DFT results

monoclinic Nb1 O4 V1 in Pc, No. 7, -1.6% isotropic strain within the (001) plane by r2SCAN meta-GGA => net magnetic moment μ 0.33 Bohr magnetons per atom
MnPt2Ni9 in Cmmm by DFT (PBE) => net magnetic moment μ 0.82 Bohr magnetons per atom
CrN in I4/mmm, -1% uniaxial strain along [001] by r2SCAN+rVV10 => net magnetic moment μ 0.00 Bohr magnetons per atom
MnFe2Si in Fm-3m, +2% uniaxial strain along [111] by DFT (PBEsol) => net magnetic moment μ 0.75 Bohr magnetons per atom [expt.: unstrained MnFe2Si (L2_1, Fm-3m): saturation moment per atom = 0.6 μB (5 K, bulk, prepared at 900 C)]
orthorhombic Co1 Cu2 S4 Sn1 in Fmm2, No. 42, under uniaxial strain of +3% in the [001] direction by PBEsol0 => net magnetic moment μ 0.00 Bohr magnetons per atom
orthorhombic Al4 Co2 Mn1 Ni1 in Pmmm, No. 47, ordered P4/mmm structure by DFT (PBEsol) => net magnetic moment μ 0.13 Bohr magnetons per atom
orthorhombic Ag2 F7 In1 Ni1 in Imma, No. 74 by r2SCAN meta-GGA => net magnetic moment μ 0.00 Bohr magnetons per atom [expt.: saturation moment per atom = 0.00255 μB (spontaneous moment, extrapolated to 0 K, magnetisation)]
trigonal Co3 Cu2 in P-3m1, No. 164, with the lattice vectors of Cu2Al3 by DFT (PBE) => net magnetic moment μ 1.09 Bohr magnetons per atom
Cl4 La1 Nd1, isolated sheet by HSEsol => net magnetic moment μ 0.67 Bohr magnetons per atom
monoclinic Cr1 Se2 V1 in C2/m, No. 12 by DFT (PBEsol) => net magnetic moment μ 0.00 Bohr magnetons per atom
LiMnRhO4 in Imma, +2% uniaxial strain along [100] by DFT (PBEsol) => net magnetic moment μ 0.43 Bohr magnetons per atom
trigonal F6 Fe1 K2 Li1 in P-3m1, No. 164 by DFT (PBE) => net magnetic moment μ 0.50 Bohr magnetons per atom